Calculations on CaYZn (#8) with SevenNet-0 (machine-learned potential) yield an ω_max(Γ) of the simulation cell of 154.6 1/cm.

With PET-OMat-S (machine-learned potential), we obtain for Cu₂SiS₃ (#44) a lowest zone-center optical phonon frequency (negative if imaginary) of 73.62 1/cm.

Calculations on AgSn₂ (#166) with DFT (r2SCAN) yield an average volume per atom of 25.6 Å^3/atom.

With DFT-PBEsol, we obtain for InGaP₂O₈ (#5) a theoretical min. direct gap of 3.710 eV.

With DFT-PBEsol, we obtain for La4Pt (P2/m) an average volume per atom of 33.0 Å^3/atom.

Calculations on Mg2SnGeN4 (Pc) with HSE06+BSE yield a RI at 589 nm (incl. excitons) of 2.421.

With WC, we obtain for Pb₂SnSiAs₄ (#82) (remark: doubtful: the gap is so narrow that the bands may be crossed or inverted) a theoretical bandgap energy of 0.12 eV.

Calculations on Cs₄Sn₃PbSb₄ (#156) ((10-10) biaxial strain, ε∥ = -2.4%, ε⊥ = 0) with evGW@r2SCAN yield a theoretical min. direct gap of 0.390 eV.

Calculations on Ta₃Ir₂NiZnAl₂ (#38) with MS-B86bl (remark: doubtful: the cell isn't fully relaxed) yield a ΔHf of -0.53 eV per atom.

Calculations on SrMgO₂ (#123) with DFT (r2SCAN) yield an electron effective mass of 0.31 m_e.

Calculations on Zr2TiS3H3I3 (Cm) with r2SCAN+D3(BJ)-ATM yield a static relative permittivity of 12.7.

With vdW-DF-cx, we obtain for NaAsTe₂ (#166) a C13 of 17.05 GPa, a C33 of 39.85 GPa, a C44 of 16.57 GPa, a Poisson's ratio (Hill) of 0.254, a longitudinal acoustic velocity (polycrystalline average) of 3.287 km/s and a transverse acoustic velocity vT in polycrystalline form of 1.887 km/s.

Calculations on BaLaCu₂As₂ (#164) with DFT (LDA) yield a ΔHf of -0.87 eV per atom.

Calculations on Cd₅ZnTe₄Se₂ (#8) with DFT (r2SCAN) yield an average volume per atom of 31.9 Å^3/atom.

With hybrid DFT (HSE06), we obtain for AgBiO2 (C2/m) a ΔHf of -0.70 eV per atom.

Calculations on Sr9PN5 (Cm) with hybrid DFT (HSE06) yield an ω_max(Γ) of the simulation cell of 476.5 1/cm and an enthalpy of mixing ΔH_mix from the C2/m end members Sr₃N₂ and Sr₃P₂ of 29.11 meV per atom.